Calculated properties

SevenNet-0 (machine-learned potential) run on ordered Sn0.5Ge0.5S0.5Te0.5 (Cm) (remark: doubtful: it relaxed to a cell whose proportions differ from the given one's by over 8%; without LO-TO splitting) finished: highest zone-center phonon = 239 cm⁻¹
r²SCAN run on Ga3PtTa2 (R-3m), on the lattice of Ta2PtCu3 finished: density of states within about 0.2 eV of the Fermi level = 0.323 states/eV per atom